{"formula": "zinc-blende AsGa", "case": "zinc substitutional on gallium paired with an oxygen substitutional on arsenic, charge 0, C3v symmetry, local vibrational mode: the highest of 2, 2-fold degenerate", "xc": "r2SCAN meta-GGA", "ν_harm(¹⁸O) − ν_harm(¹⁶O) for isotopic substitution of the defect O [cm⁻¹]": -20.6}
{"formula": "wurtzite GaN", "sg": "P63mc", "case": "manganese substitutional on gallium paired with a boron substitutional on gallium, charge 0, C1 symmetry, local vibrational mode: the 2nd highest of 9", "xc": "r2SCAN meta-GGA", "remark": "may lie within the host's longitudinal optical band", "¹¹B→¹⁰B isotope shift of the harmonic frequency for the defect's B atom [cm⁻¹]": 14.4}
{"formula": "alpha-Al2O3", "case": "yttrium substitutional on aluminum paired with a carbon substitutional on aluminum, charge +2, C1 symmetry, local vibrational mode: the 2nd highest of 3", "xc": "r2SCAN meta-GGA", "remark": "its lab check passed, but had no case like this", "¹²C→¹³C isotope shift of the harmonic frequency for the defect's C atom [cm⁻¹]": -40.9}